Computed values

HSE06, on the structure from r2SCAN+U run on orthorhombic VTiO4 [Cmmm] finished: high-frequency relative permittivity = 6.82
r2SCAN run on trigonal Cd2CaCl6 [P-31m] finished: high-frequency relative permittivity = 3.13, lowest Γ-point optical vibrational wavenumber = 47 cm-1, frequency of the highest optical mode at the Γ point (LO–TO splitting included) = 280 cm-1